DFT results

Task: estimate the ωB97X-D3(BJ) result for gaseous Co(SiH3)(CO)3⁺ (doublet, cation of: tricarbonyl(silyl)cobalt).
Answer: θ$_{max}$(C–Co–Si) 176 °

Task: estimate the ωB97X-D3(BJ) result for gaseous Co(SiH3)(CO)4⁺ (doublet, cation of: tetracarbonyl(silyl)cobalt).
Answer: θ$_{max}$(C–Co–Si) 173 °

Q: What does ωB97X-D3(BJ) give for gaseous Co(SiH3)(CO)4⁻ (doublet, anion of: tetracarbonyl(silyl)cobalt)?
A: The θ$_{max}$(C–Co–Si) is 174 °.